Calculated properties

1. Pd6AgAu5 (Cmmm): DFT-r2SCAN mean Pd Bader volume 15.3 Å3, mean Ag Bader volume 15.3 Å3, mean Au Bader volume 17.6 Å3